Q: What does PBEsol give for the CoNi₂Al₃(101̄0) surface (P3̄m1) (3.5-Å-thick slab)?
A: The calculated band gap is 0.00 eV.

Task: estimate the PBE result for a substitutional copper atom in Co (cobalt metal) (Fm3̄m) (site fraction 1/27).
Answer: ΔE_sub 0.36 eV

Q: What does PBE give for a neutral selenium-on-sulfur antisite (site 1 of 3) in a sheet of HfSSe (27-atom cell, μi = μi(pure element))?
A: The energy of formation is 0.40 eV.

Q: What does PBEsol give for a (010) film of ScIn2AlN4 (about 8 Å thick (on the ordered crystal's own axes), with P for the outermost N)?
A: The calculated band gap is 1.19 eV.